Simulation summary

| Formula | Space group | Theory | Average volume per atom [Å³ per atom] |
|---|---|---|---|
| Ti3GeO8 | P-4m2 | DFT (PBEsol) | 23 |
| PbGe | Pmma | PET-MAD-S 1.6 (machine-learned potential) | 32 |